DFT results

| Formula | Space group | Theory | Remark | Result |
|---|---|---|---|---|
| Zn2FeV3O11 | P-1, #2 | r2SCAN+U | - | average Zn Bader charge 1.44 e; average Fe Bader charge 1.99 e; average V Bader charge 2.32 e; average O Bader charge -1.07 e |
| HfTi8 | I4/mmm, #139 | r2SCAN | - | Hf-5d N(EF) per eV per Hf atom 1.11; Ti-3d N(EF) per eV per Ti atom 1.35 |
| Cs2Ac2PaSe6 | C2/m, #12 | r2SCAN+rVV10 | - | conduction-band effective mass 4.00 m_0 |
| half-Heusler VRuSb | F-43m | r2SCAN | - | K0 176 GPa |
| La2Au5Si3 | Ibam, #72 | r2SCAN | - | σ_abs/V for a small spherical nanoparticle in water at λ = 400–700 nm 21 μm²/μm³; σ_abs/V for a small spherical nanoparticle in water at λ = 700–1350 nm 6.9 μm²/μm³ |
| Ni3Cu4Zn2 | C2/m, #12 | r2SCAN | - | Ni-3d N(EF) per eV per Ni atom 0.85; Cu-3d N(EF) per eV per Cu atom 0.12; Zn-3d N(EF) per eV per Zn atom 0.012 |
| TiNiRuGa | F-43m, #216 | r2SCAN | - | Ti-3d N(EF) per eV per Ti atom 0.66; Ni-3d N(EF) per eV per Ni atom 0.61; Ru-4d N(EF) per eV per Ru atom 0.47; Ga-4s N(EF) per eV per Ga atom 0.016; Ga-4p N(EF) per eV per Ga atom 0.23 |
| CsRb3K2F6 | C2/m, #12 | r2SCAN | - | number of electrons in occupied 5p states per Cs atom 5.9; DOS-weighted average of E − E_VBM over occupied Cs 5p states -5.05 eV; number of electrons in occupied 4p states per Rb atom 6.0; DOS-weighted average of E − E_VBM over occupied Rb 4p states -7.55 eV; number of electrons in occupied 3p states per K atom 6.0; DOS-weighted average of E − E_VBM over occupied K 3p states -10.12 eV |
| TlSr2CoO5 | Cmc2_1, #36 | r2SCAN+U shifted to the HSE06 gap | - | refractive index in the long-wavelength limit 2.17; clamped-ion dielectric permittivity ε(∞) 4.71; refractive index at 589 nm 2.30; zero-frequency electronic birefringence Δn(0) 0.063; birefringence (λ = 589 nm) 0.104; Abbe number 9.8 |
| GdHIF | R-3m | r2SCAN+rVV10 | - | number of electrons in occupied 5p states per I atom 5.2; DOS-weighted average of E − E_VBM over occupied I 5p states -1.59 eV; number of electrons in occupied 2p states per F atom 5.5; DOS-weighted average of E − E_VBM over occupied F 2p states -5.80 eV |
| Tl3La2AcSe6 | C2/m | r2SCAN+rVV10 | - | mean Bader atomic volume of thallium 32.5 Å³; mean Bader atomic volume of lanthanum 22.4 Å³; mean Bader atomic volume of actinium 25.8 Å³; mean Bader atomic volume of selenium 36.8 Å³ |
| Fr2LiH3 | Cmcm, #63 | r2SCAN+rVV10 | - | conduction-band effective mass 0.66 m_0 |
| Mg4CdIn3 | P4/mmm, #123 | r2SCAN | - | σ_abs/V for a small spherical nanoparticle in water at λ = 400–700 nm 6.4 μm²/μm³; σ_abs/V for a small spherical nanoparticle in water at λ = 700–1350 nm 2.3 μm²/μm³ |
| BaAs3 | P21/c | r2SCAN+rVV10 | - | mean Bader atomic volume of barium 28.0 Å³; mean Bader atomic volume of arsenic 28.7 Å³ |
| CaYGa | Pnma, #62 | r2SCAN | - | DOS at EF 0.081 per eV per atom |
| La3Mn4Si4 | I-43m, #217 | r2SCAN | - | abs(CQ) for Mn 29.9 MHz; highest Mn NQR frequency 8.96 MHz; principal EFG component Vzz at the Si site -2.25 ×10²¹ V/m²; quadrupole asymmetry parameter for silicon 0.00 |
| La6Ir3Ga | P2_1/m, #11 | r2SCAN | - | DOS at EF 0.60 per eV per atom |
| Ba3GaSb | C2/m, #12 | r2SCAN+rVV10 | - | average volume per atom 40.8 Å³/atom |
| NaPbTi2O6 | C2/c, #15 | r2SCAN | - | interband imaginary permittivity ε″ at 0.5 eV 1.8; interband imaginary permittivity ε″ at 0.75 eV 2.5; interband imaginary permittivity ε″ at 1 eV 0.03; interband imaginary permittivity ε″ at 1.25 eV 0.00; interband imaginary permittivity ε″ at 1.5 eV 0.00; interband imaginary permittivity ε″ at 2 eV 0.00 |
| bismuth scandate | C2/m, #12 | r2SCAN | - | average Bi Bader charge 1.89 e; average Sc Bader charge 2.10 e; average O Bader charge -1.33 e |
| Ag5Au6Ge | Immm, #71 | r2SCAN | - | interband imaginary permittivity ε″ at 0.5 eV 139; interband imaginary permittivity ε″ at 0.75 eV 81; interband imaginary permittivity ε″ at 1 eV 41; interband imaginary permittivity ε″ at 1.25 eV 25; interband imaginary permittivity ε″ at 1.5 eV 16; interband imaginary permittivity ε″ at 2 eV 9.1 |
| MgHf3Ru4 | P4/mmm, #123 | r2SCAN | metallic, and in good metals electrons carry most of the heat | Pugh's ratio B/G 1.91; longitudinal speed of sound 4.99 km s⁻¹; transverse speed of sound 2.77 km s⁻¹; average acoustic velocity 3.08 km s⁻¹; TD 361 K; amorphous limit of the lattice thermal conductivity 0.91 W m⁻¹ K⁻¹ |
| Sr2Cu4BiSb3 | P-4m2 | r2SCAN | - | number of electrons in occupied 3d states per Cu atom 9.8; barycentre of the filled part of the Cu 3d band referenced to the Fermi energy -3.09 eV; number of electrons in occupied 6s states per Bi atom 1.9; barycentre of the filled part of the Bi 6s band referenced to the Fermi energy -11.24 eV; number of electrons in occupied 6p states per Bi atom 3.7; barycentre of the filled part of the Bi 6p band referenced to the Fermi energy -3.39 eV |
| ordered TlSn0.5Ge0.5Cl3 | Cm, #8 | r2SCAN+rVV10 | - | conduction-band effective mass 1.20 m_0 |
| B2 EuCd | - | r2SCAN | - | log-log slope of magnetic moment versus volume 0.04; K 34.1 GPa |
| PbAc2S4 | I-42d, #122 | r2SCAN+rVV10 | - | valence-band hole effective mass within the ab plane 1.1 m_0; hole eff. mass (c direction) 5.1 m_0 |
| Y6Ge2PS3 | C2/m | r2SCAN | - | σ_abs/V for a small spherical nanoparticle in water at λ = 400–700 nm 16 μm²/μm³; σ_abs/V for a small spherical nanoparticle in water at λ = 700–1350 nm 7.2 μm²/μm³ |
| NiPd3Sb2 | Cmc2_1, #36 | HSE06 | - | bandgap calculated with spin–orbit coupling (SOC) 0.00 eV |
| CsAcHgTe3 | Cmcm | r2SCAN+rVV10 | - | Hg–Te nearest-neighbor distance 2.81 Å; Ac–Te nearest-neighbor distance 3.30 Å; Cs–Te nearest-neighbor distance 3.82 Å |
| ScAsO3 | C2/c | r2SCAN | - | conduction-band effective mass 1.50 m_0 |
| MgRh2Se4 | Fd-3m, #227 | r2SCAN | - | 11 component of the elastic stiffness tensor in Voigt notation 118 GPa; 12 component of the elastic stiffness tensor in Voigt notation 73.7 GPa; 44 component of the elastic stiffness tensor in Voigt notation 40.0 GPa |
| Rb2AgCuF8 | Immm, #71 | r2SCAN | - | formation enthalpy -2.03 eV atom⁻¹ |